Calculated properties

compound  symmetry  method  remark  result  experimental value
CuAu-I-type GaSb₀.₅As₀.₅  -  PET-OMat-S (machine-learned potential)  -  G_VRH 33.24 GPa; aggregate Young's modulus Y (VRH) 82.05 GPa; enthalpy of mixing ΔH_mix from the F-43m end members GaSb and GaAs 26.58 meV per atom; VRH Poisson's ratio 0.234; polycrystalline longitudinal sound velocity 4.295 km/s; vt (polycrystal) 2.530 km/s  -
Mg₃Zn₂CdS₃Se₃  P31m, #157  SevenNet-0 (machine-learned potential)  -  G_VRH 19.02 GPa; aggregate Young's modulus Y (VRH) 50.70 GPa; highest phonon frequency at q = 0 for the cell used in the calculation 295.7 cm⁻¹; enthalpy of mixing ΔH_mix from the P3m1 end members MgZnSSe and MgCdSSe -2.384 meV per atom; VRH Poisson's ratio 0.333; polycrystalline longitudinal sound velocity 4.533 km/s  -
germanium-I  -  SevenNet-l3i5 (machine-learned potential)  -  G_VRH 26.77 GPa; aggregate Young's modulus Y (VRH) 69.98 GPa; elastic stiffness coefficient c11 92.75 GPa; elastic stiffness coefficient c12 44.33 GPa; elastic stiffness coefficient c44 28.62 GPa; VRH Poisson's ratio 0.307  shear modulus 54.5 GPa (isotropic aggregate from single-crystal data), Young's modulus 132 GPa, C11 129 GPa (single crystal, 300 K), C12 48 GPa (diamond), C44 67 GPa (diamond, single crystal), Poisson's ratio 0.27 (diamond, 300 K)
cubic barium disilicide  -  DFT (PBE)  -  G_VRH 33.42 GPa; aggregate Young's modulus Y (VRH) 82.74 GPa; elastic stiffness coefficient c11 83.74 GPa; elastic stiffness coefficient c12 37.04 GPa; elastic stiffness coefficient c44 42.50 GPa; VRH Poisson's ratio 0.238  -
ordered Sn₀.₅Si₀.₅O₂  P2₁, #4  rigid-ion Morse (force field)  doubtful: it relaxed to a cell whose proportions differ from the given one's by over 8%  G_VRH 30.21 GPa; aggregate Young's modulus Y (VRH) 62.87 GPa; highest phonon frequency at q = 0 for the cell used in the calculation 1018 cm⁻¹; VRH Poisson's ratio 0.040; polycrystalline longitudinal sound velocity 3.961 km/s; vt (polycrystal) 2.741 km/s  -
ordered YSc₀.₅In₀.₅N₂  I-4m2, #119  DFT (r2SCAN)  -  G_VRH 109.3 GPa; aggregate Young's modulus Y (VRH) 272.3 GPa; elastic stiffness coefficient c11 316.1 GPa; elastic stiffness coefficient c12 96.20 GPa; elastic stiffness coefficient c13 115.1 GPa  -
NaScAg₂AsP  P321, #150  PET-MAD-S 1.6 (machine-learned potential)  -  G_VRH 34.60 GPa; aggregate Young's modulus Y (VRH) 88.19 GPa; highest phonon frequency at q = 0 for the cell used in the calculation 281.6 cm⁻¹; enthalpy of mixing ΔH_mix from the P-62m end members NaScAg₂As₂ and NaScAg₂P₂ 4.709 meV per atom; VRH Poisson's ratio 0.275; polycrystalline longitudinal sound velocity 4.427 km/s  -
Zr2TiSi3O12  P2  rigid-ion Morse (force field)  -  G_VRH 16.01 GPa; aggregate Young's modulus Y (VRH) 42.52 GPa; highest phonon frequency at q = 0 for the cell used in the calculation 1032 cm⁻¹; enthalpy of mixing ΔH_mix from the P2 end members TiSiO₄ and ZrSiO₄ -23.93 meV per atom; VRH Poisson's ratio 0.327; polycrystalline longitudinal sound velocity 4.569 km/s  -